Simulation summary

r2SCAN gives Mn7Al2 (space group P42/mnm) a theoretical band gap of 0.0 eV.
r²SCAN+U gives Rb2CoFeO4 (space group Pc) a theoretical band gap of 1.4 eV.
r2SCAN gives rock-salt PbSe (space group #225) a theoretical band gap of 0.7 eV. In the lab, PbSe (Fm-3m) shows a band gap of 0.27 eV (cubic, 300 K).
HSE06 predicts that Sc3NbH8 (space group #221) has a theoretical band gap of 0.0 eV.
HSE06 gives Sr2CmTaO6 (space group #7) a theoretical band gap of 5.6 eV.
PBE predicts that CaFe2O4 (space group #82) has a theoretical band gap of 1.5 eV. When CaFe2O4 (Pnma) is measured, the band gap is 1.9 eV (p-type).
r²SCAN+rVV10 predicts that K2MoBr5 (space group #123) has a theoretical band gap of 1.3 eV.
r²SCANh predicts that Rb4TeO5 (space group I4) has a theoretical band gap of 3.2 eV.